With r2SCAN+rVV10, we obtain for TaOI2 (space group C2/m) a calculated band gap of 1.14 eV.
Calculations on 2H-ZnS with DFT-HSE06 yield a calculated band gap of 3.46 eV. Experimentally, it has a band gap of 3.91 eV (2H, 2 K, gap at Gamma).
With DFT-PBEsol, we obtain for ordered Cs0.6Li0.4I (space group Imm2) a calculated band gap of 3.70 eV.
With DFT-PBEsol, we obtain for Cd3Hg2Zn3S8 (space group P3m1) (P = 4.5 GPa) a calculated band gap of 0.63 eV.
Calculations on Au4CuGa (space group Cmmm) with DFT-HSE06 yield a calculated band gap of 0.00 eV.
With DFT-HSE06, we obtain for MAX-phase Sc2GaC a calculated band gap of 0.00 eV.
Calculations on Fe3Cd (space group Cmmm) with WC yield a calculated band gap of 0.00 eV.
With HISS, we obtain for NiTi (space group P21/m) (-1% uniaxial strain along [100]) a calculated band gap of 0.00 eV. Experiment gives unstrained NiTi (martensite, P21/m) a band gap of 0 eV (metallic, no gap).